| formula | space group | theory | remark | result |
|---|---|---|---|---|
| Sm3SiS6Cl | P21 | DFT (r2SCAN) | 4f levels left out | calculated band-gap energy 2.1 eV |
| Sr5Ga6O14 | P2_1/c | r2SCAN+rVV10 | - | net magnetic moment μ 0.0 μB/atom |